Simulation summary

r²SCAN+D4 predicts that a (11$\bar{2}$0) slab of NaO in P6$_{3}$/mmc (5.5-Å-thick slab) has a conduction band minimum below the vacuum level of 1.17 eV.
r²SCAN+SOC gives Zr replacing In in CsCl-type RhIn (3.7% Zr substitution) an electronic DOS in a window of about ±0.4 eV centered on the Fermi energy of 0.496 states/eV per atom.
r²SCAN+SOC gives CaPtAl4 in Cmcm an electronic DOS in a window of about ±0.4 eV centered on the Fermi energy of 0.291 states/eV per atom.
hybrid DFT (HSE06) predicts that InAgLi2Cl6 in R3 has a calculated largest energy gap near the Fermi level of 3.711 eV and a calculated ε(lowest unoccupied) − ε(highest occupied) of 3.711 eV.
HISS gives a (100) slab of CaScTiPt$_{2}$ in I$\bar{4}$m2 (6.6-Å-thick slab) a WF of 3.62 eV.
DFT (PBEsol) gives a (100) slab of In$_{3}$Al$_{2}$P$_{4}$As in C2 (4.5-Å-thick slab) a valence band maximum below the vacuum level of 5.36 eV.
hybrid DFT (HSE06) predicts that BaCoTe2O8(100) surface in C2/m (slab thickness = 12.7 Å) has a calculated E$_{g}$ of 2.01 eV.
PET-OMat-S (machine-learned potential) gives a (100) slab of LaIr$_{2}$Al$_{2}$ in P4/nmm (10.7-Å-thick slab) a specific surface energy of 1.40 J/m².
hybrid DFT (HSE06) gives Pb replacing In (site 1 of 4) in In$_{2}$Ga$_{2}$P$_{3}$As in Pm (sublattice concentration 1/8) a calculated largest energy gap near the Fermi level of 0.256 eV and a calculated ε(lowest unoccupied) − ε(highest occupied) of 0.000 eV.
DFT (r2SCAN) gives ordered HgSe$_{0.125}$Te$_{0.875}$ in Pmm2 a lattice constant a of 4.623 Å, a lattice parameter b of 9.253 Å and a unit cell dimension c of 13.02 Å.
hybrid DFT (HSE06) predicts that the (100) surface of LaInOSe2 in P4/nmm (8.2 Å film) has a calculated smallest direct gap of 2.393 eV.
DFT (r2SCAN) gives a neutral Mg-on-La antisite in MgLa$_{2}$YO in P4/mmm (30 atoms per supercell) an electronic DOS in a window of about ±0.4 eV centered on the Fermi energy of 0.790 states/eV per atom.
hybrid DFT (HSE06) gives Fe substituting for V in V3Co in Pm-3n (1 in 24) an energy of substitution of 1.95 eV.
DFT (r2SCAN) gives the (11-20) surface of Co2PdNi in P-6m2 (6.4 Å film) a net magnetic moment μ of 1.23 μB/atom.
DFT (r2SCAN) predicts that Co replacing Ir in Ca$_{5}$Ir$_{3}$O$_{12}$ in P$\bar{6}$2m (sublattice concentration 1/6) (remark: doubtful: the cells may be in different spin or electronic states, so their differences needn't come from the stated change) has an energy of substitution of -1.31 eV.
DFT (r2SCAN) predicts that a (110) slab of ordered Cs$_{0.2}$Rb$_{0.8}$Br in I4/mmm (10.4-Å-thick slab) has a conduction band minimum below the vacuum level of 1.10 eV.